First-principles data

Compound & Symmetry & Case & Method & Volume [Å³ per atom] \\
\hline
Ag2ZnSnS4 & I-42m & at 1.5 GPa & HSE06 & 23 \\